Computed values

Compound & Space group & Case & Method & Remark & Result \\
\hline
HfY$_2$As$_3$ & P$\bar{3}$m1, trigonal & on the lattice of Y2HfP3 & r²SCAN+SOC & - & density of states within about 0.2 eV of the Fermi level 0.245 states/eV per atom \\
PdLaSi & I4$_1$md, tetragonal & +1.5% uniaxial strain along [110] & r2SCAN & - & density of states within about 0.2 eV of the Fermi level 0.581 states/eV per atom; energy relative to the unstrained cell 1.293 meV/atom; uniaxial stress, positive in tension 1.267 GPa \\
SnHfS$_2$Se$_2$ & Cm, monoclinic & -4.5% uniaxial strain along [001], other dimensions held & GAM & - & density of states within about 0.2 eV of the Fermi level 0.088 states/eV per atom \\
TaW5 & Cmmm & -3.6% uniaxial strain along [001] & HSE06 & - & density of states within about 0.2 eV of the Fermi level 0.255 states/eV per atom; energy relative to the unstrained cell 25.68 meV/atom; uniaxial stress, positive in tension -14.22 GPa \\
SnCa$_4$P & P4/mmm, tetragonal & - & PBEsol & - & density of states within about 0.2 eV of the Fermi level 0.435 states/eV per atom; shear modulus (Hill average) 22.40 GPa; Young's modulus (Hill average) 56.49 GPa; elastic constant C11 68.41 GPa; elastic constant C12 32.82 GPa; elastic constant C13 16.84 GPa \\
C54-titanium disilicide & - & - & HSE06 & - & density of states within about 0.2 eV of the Fermi level 0.283 states/eV per atom \\
InGaTe2 & P4/mmm & at 3 GPa & PBEsol & - & density of states within about 0.2 eV of the Fermi level 0.428 states/eV per atom; Drude plasma energy (mean over directions) 6.403 eV; Drude plasma energy (in the basal plane) 6.321 eV; Drude plasma energy (along c) 6.563 eV; resistivity times mean free path, ρλ (mean over directions) 12.51 10⁻¹⁶ Ω m²; resistivity times mean free path, ρλ (in the basal plane) 12.75 10⁻¹⁶ Ω m² \\
PtPd$_5$ & P4/mmm, tetragonal & - & HSEsol & doubtful: it relaxed to a cell whose proportions differ from the given one's by over 8% & density of states within about 0.2 eV of the Fermi level 1.139 states/eV per atom \\